Simulation summary

Formula  Space group  Case  Functional  Magnetic moment per atom [μ_B/atom]
Co-Pt-Cu compound Co5Pt2Cu  #156  +1.5% biaxial strain in the (0001) plane  r²SCAN  1.22
Mn-Ta-W-Cr compound MnTa2W2Cr  #12  -  PBE  0.20